Calculated properties

| formula | space group | case | functional | remark | net magnetization [μB/atom] |
|---|---|---|---|---|---|
| Sc$_{3}$CoPd$_{2}$ | #123 | - | TASK | - | 0.10 |
| FeOsRhGe | #216 | - | r2SCAN meta-GGA | - | 1.10 |
| TaWCo$_{4}$ | #65 | on the lattice of TaWMo4 | HSE06 hybrid DFT | - | 1.23 |
| Pd$_{3}$FeCu$_{2}$ | #123 | - | r²SCAN+SOC | - | 0.66 |
| FeCu$_{4}$S$_{4}$ | #121 | +1% uniaxial strain along [001] | GGA-PBEsol | - | 0.44 |
| NaMnSb | #129 | - | PBEsol+SOC | - | 0.00 |
| Pd$_{5}$Ni | #123 | - | OFR2 | - | 0.42 |
| KSc$_{2}$FeO$_{6}$ | #148 | - | r2SCAN meta-GGA | - | 0.30 |
| VNi$_{2}$Sn | #225 | on the lattice of NbNi2Sn | rSCAN | - | 0.56 |
| Cd3Mn3S2Se4 | P-3m1 | - | GGA-PBEsol | not the ground state | 1.14 |
| RhCo$_{7}$ | #225 | on the lattice of RhCu7 | r2SCAN meta-GGA | - | 1.81 |
| YFe$_{2}$GeSi | #107 | +0.75% biaxial strain in the (001) plane | r2SCAN meta-GGA | doubtful: it relaxed to a cell whose proportions differ from the given one's by over 8% | 1.02 |
| In2CoAgAu2 | P-4m2, tetragonal | - | HSE06 hybrid DFT | not the ground state | 0.35 |
| CuCrSe$_{2}$ | #160 | at 10 GPa | GGA-PBEsol | - | 0.73 |
| Co2NiAl | P4/mmm | - | PBEsol+SOC | - | 0.71 |
| Pt$_{8}$NiPd | #83 | -0.8% biaxial strain in the (001) plane | HSE06 hybrid DFT | - | 0.55 |
| BaVNiP$_{2}$ | #119 | +1.6% biaxial strain in the (110) plane | HSE06 hybrid DFT | - | 0.21 |
| Zn2VO4 | Fd-3m | - | r²SCAN+D3(BJ)-ATM | - | 0.14 |
| D03 Mn$_{3}$Si | - | -3.6% uniaxial strain along [001] | MN15-L | - | 2.12 |
| Mn$_{2}$OsSi | #216 | - | OFR2 | not the ground state | 0.50 |
| La$_{2}$NiCuC | #123 | on the lattice of La2NiZnC | r²SCAN+rVV10 | - | 0.00 |
| FeAl | Imma | +3% biaxial strain in the (001) plane, other dimensions held | MS-PBEl | doubtful: it relaxed to a cell whose proportions differ from the given one's by over 8% | 1.03 |
| Fe$_{2}$Co$_{3}$Pt | #99 | - | HSE06 hybrid DFT | doubtful: the cell isn't fully relaxed | 2.14 |
| MnNiCu | I4mm | - | AM05+SOC | - | 1.31 |
| EuScZn$_{4}$ | #47 | - | GGA-PBEsol | - | 1.16 |
| FeGa$_{2}$Te$_{4}$ | #111 | -3.6% uniaxial strain along [001], other dimensions held | HISS | not the ground state | 0.57 |
| Rh$_{2}$Ni$_{3}$ | #71 | -1% biaxial strain in the (100) plane | optB88-vdW | - | 0.30 |
| Rh$_{8}$CoNi | #10 | - | v2-sregTM | - | 0.31 |
| HfNbMn$_{2}$ | #123 | - | r²SCAN+rVV10 | - | 0.14 |
| La2CrCoO6 | R-3 | - | GGA-PBEsol | - | 0.30 |
| MoCd$_{4}$ | #229 | on the lattice of MoIn4 | r2SCAN meta-GGA | - | 0.52 |
| Fe2Al3 | P-3m1 | - | GGA-PBEsol | - | 0.00 |